At the r2SCAN level, a P atom occupying a Ge lattice site in Si7Ge (space group P-43m) (1 in 4) shows a unit cell dimension a of 5.454 angstrom, a mean dopant-site bond length (CN = 4) of 2.343 angstrom and a change in cell volume per atom of -1.162 %.